Formula; Case; Functional; Remark; Result
a-Si3N4 with 4.3 NH2/nm² and 4.3 NH/nm²; "reaction [C2H3O2]* + Ru(EtCp)2 → EtCp* + [C2H3O2]Ru(EtCp) (Ru(EtCp)2 = bis(ethylcyclopentadienyl)ruthenium) at a full inhibitor layer of acetic acid (bound by AcOH + NH2* → C2H3O2* + NH3; 4.3 per nm²), 1.16 nm² surface unit cell, gas-phase pressure of 10 Pa"; transition-state theory on optB88-vdW//r²SCAN+rVV10; "not checked against measurements; from a constrained structure, not a true saddle; its edge-sharing tetrahedra may be unusually reactive; one patch of a glass that a learned potential made; the final products' energy is unknown; the slab has a lower form; with estimated vibrations"; "log10 of net reaction events per site per second at 150 °C, disregarding competing reactions -59.6; log10 of net reaction events per site per second at 250 °C, disregarding competing reactions -48.5; log10 of net reaction events per site per second at 350 °C, disregarding competing reactions -40.9"
bare (100) face of TiN; "reaction Mo(PhEt)2 → C16H19Mo* + H* (by C-H scission, on the surface's metal atoms; Mo(PhEt)2 = bis(ethylbenzene)molybdenum) at a full inhibitor layer of butanethiol (bound by BuSH → C4H9S* + ½ H2; 5.6 per nm²), 1.78 nm² surface unit cell, gas-phase pressure of 10 Pa"; transition-state theory on rev-vdW-DF2//r²SCAN+rVV10; "not checked against measurements; a structure isn't fully relaxed; from a constrained structure, not a true saddle; its electronic state is in doubt; the final products' energy is unknown; the inhibitors move aside, over an unknown barrier; the reference layer relaxed to a lower form; with estimated vibrations"; "log10 of net reaction events per site per second at 150 °C, disregarding competing reactions -50.3; log10 of net reaction events per site per second at 250 °C, disregarding competing reactions -41.0; log10 of net reaction events per site per second at 350 °C, disregarding competing reactions -34.7"
bare W(110); "reaction Hf(MeCp)2Me(OMe) → C14H19HfO* + H* (by C-H scission; Hf(MeCp)2Me(OMe) = methoxo(methyl)bis(methylcyclopentadienyl)hafnium) at a full inhibitor layer of 3-hexyne (bound by hexyne → C6H9* + ½ H2; 3.4 per nm²), less one molecule per cell,, 1.48 nm² cell, gas at 10 Pa"; transition-state theory on r²SCAN+rVV10; "not checked against measurements; an unconfirmed saddle; assumes that the H is carried off; with estimated vibrations"; "log10 of net reaction events per site per second at 150 °C, disregarding competing reactions -3.5; log10 of net reaction events per site per second at 250 °C, disregarding competing reactions -3.6; log10 of net reaction events per site per second at 350 °C, disregarding competing reactions -3.7"
OH-terminated amorphous Al2O3 (7.2 OH nm⁻²); "reaction O-[C6H15Si]* + MoO2Cl2 → O-MoOCl2(O[C6H15Si])* at a full inhibitor layer of butyl(dimethylamino)dimethylsilane (bound by SiMe2(nBu)(NMe2) + H* → SiC6H15* + C2H7N; 2.7 per nm²), 1.11 nm² surface unit cell, gas-phase pressure of 10 Pa"; transition-state theory on HSE06-D3(BJ)//r²SCAN+rVV10; "not checked against measurements; a higher saddle may lie on the way; an unconfirmed saddle; one patch of a glass that a learned potential made; the product can fall back, so it assumes a further step that takes 1 s; the slab has a lower form; with estimated vibrations"; "log10 of net reaction events per site per second at 250 °C, disregarding competing reactions -8.4; log10 of net reaction events per site per second at 400 °C, disregarding competing reactions -8.8; log10 of net reaction events per site per second at 550 °C, disregarding competing reactions -9.8"
OH-terminated amorphous SiO2 (4.1 OH nm⁻²); reaction OH* + BuPO3H2 → O2P(OH)Bu* + H2O (BuPO3H2 = butylphosphonic acid), 1.45 nm² surface unit cell, gas-phase pressure of 10 Pa; transition-state theory on HSE06-D3(BJ)//r²SCAN+rVV10; "r2SCAN+rVV10 missed its lab check on sticking probabilities; one patch of a glass that a learned potential made; the slab has a lower form"; "log10 of net reaction events per site per second at 150 °C, disregarding competing reactions -0.6; log10 of net reaction events per site per second at 250 °C, disregarding competing reactions 1.0; log10 of net reaction events per site per second at 350 °C, disregarding competing reactions 0.2; log10 of net reaction events per site per second at 450 °C, disregarding competing reactions -0.4"
pristine Ru(0001); "reaction [C4H9S]* + RuCp2 → C5H5* + [C4H9S]Ru(C5H5) (RuCp2 = bis(cyclopentadienyl)ruthenium) at a full inhibitor layer of butanethiol (bound by BuSH → C4H9S* + ½ H2; 5.7 per nm²), less one molecule per cell,, 1.57 nm² surface unit cell, gas-phase pressure of 10 Pa"; transition-state theory on r²SCAN+rVV10; "not checked against measurements; from a constrained structure, not a true saddle; includes a rearrangement of the surface; the final products' energy is unknown; the top may be a constrained point on the way into the layer; with estimated vibrations"; "log10 of net reaction events per site per second at 150 °C, disregarding competing reactions -26.5; log10 of net reaction events per site per second at 250 °C, disregarding competing reactions -21.5; log10 of net reaction events per site per second at 350 °C, disregarding competing reactions -18.1"
OH-terminated amorphous HfO2 (6.7 OH nm⁻²); "reaction O-H* + MoCl5 → O-MoCl4* + HCl at a full inhibitor layer of butanethiol (bound by BuSH + OH* → C4H9S* + H2O; 3.3 per nm²), less one molecule per cell,, 1.19 nm² surface unit cell, gas-phase pressure of 10 Pa"; transition-state theory on rev-vdW-DF2//r²SCAN+rVV10; "not checked against measurements; one patch of a glass that a learned potential made; with estimated vibrations"; log10 of net reaction events per site per second at 250 °C, disregarding competing reactions 4.1
wurtzite CoO(0001) with 5.7 bridging OH per nm² (a model of cobalt's native oxide); "reaction O-H* + HfCl4 → O-HfCl3* + HCl at a full inhibitor layer of aniline (bound by aniline + OH* → C6H6N* + H2O; 3.6 per nm²), less one molecule per cell,, 1.40 nm² cell, gas at 10 Pa"; transition-state theory on rev-vdW-DF2//r²SCAN+rVV10; "not checked against measurements; from a constrained structure, not a true saddle; the true top may be higher; this method nearly closes the oxide's gap; with estimated vibrations"; "log10 of net reaction events per site per second at 150 °C, disregarding competing reactions 2.8; log10 of net reaction events per site per second at 250 °C, disregarding competing reactions 4.0; log10 of net reaction events per site per second at 350 °C, disregarding competing reactions 4.1"
OH-terminated amorphous TiO2 (4.1 OH nm⁻²); "reaction C6H11O* + H2 → C6H12O + H* at a full inhibitor layer of 3-hexyne (bound by hexyne + H* → C6H11*; 2.7 per nm²), 1.46 nm² surface unit cell, gas-phase pressure of 10 Pa"; transition-state theory on r²SCAN+rVV10; "this method missed its lab check on layers' densities and losses; one patch of a glass that a learned potential made; the loss may only thin the layer"; "log10 of net reaction events per site per second at 150 °C, disregarding competing reactions -18.0; log10 of net reaction events per site per second at 250 °C, disregarding competing reactions -13.1; log10 of net reaction events per site per second at 350 °C, disregarding competing reactions -10.1; log10 of net reaction events per site per second at 450 °C, disregarding competing reactions -8.1"
pristine Cu(111); "reaction C4H9S* + NH3 → BuSH + NH2* at a full inhibitor layer of butanethiol (bound by BuSH → C4H9S* + ½ H2; 6.1 per nm²), 1.48 nm² surface unit cell, gas-phase pressure of 10 Pa"; transition-state theory on rev-vdW-DF2//r²SCAN+rVV10; "r2SCAN+rVV10 missed its lab check on layers' densities and losses; a higher saddle may lie on the way; other bonds change too"; "log10 of net reaction events per site per second at 150 °C, disregarding competing reactions -19.0; log10 of net reaction events per site per second at 250 °C, disregarding competing reactions -14.3; log10 of net reaction events per site per second at 350 °C, disregarding competing reactions -11.6; log10 of net reaction events per site per second at 450 °C, disregarding competing reactions -9.8"
bare Mo(110); "reaction Mo(C6H6)2 → C12H11Mo* + H* (by C-H scission) at a full inhibitor layer of acetylacetone (enol) (bound by Hacac → C5H7O2* + ½ H2; 3.3 per nm²), 1.54 nm² cell, gas at 10 Pa"; transition-state theory on rev-vdW-DF2//r²SCAN+rVV10; "not checked against measurements; a spectator ligand has slipped on or left its metal; a structure isn't fully relaxed; assumes that the H is carried off; with estimated vibrations"; "log10 of net reaction events per site per second at 150 °C, disregarding competing reactions -32.0; log10 of net reaction events per site per second at 250 °C, disregarding competing reactions -26.1; log10 of net reaction events per site per second at 350 °C, disregarding competing reactions -22.0"
hydroxylated monoclinic ZrO2(-111), with 4.5 bridging OH per nm², carrying the product of O-H* + MoO2Cl2 → O-MoO2Cl* + HCl; reaction MoO2Cl* + H2 → (MoO2Cl·H2)* (with its H-H bond parted), 1.33 nm² surface unit cell, gas-phase pressure of 10 Pa; transition-state theory on r²SCAN+rVV10; "not checked against measurements; a structure isn't fully relaxed; the precursor's own reaction is doubtful; the product can fall back, so it assumes a further step that takes 1 s; with estimated vibrations"; "log10 of net reaction events per site per second at 150 °C, disregarding competing reactions -17.8; log10 of net reaction events per site per second at 250 °C, disregarding competing reactions -14.2; log10 of net reaction events per site per second at 350 °C, disregarding competing reactions -13.5; log10 of net reaction events per site per second at 450 °C, disregarding competing reactions -13.2"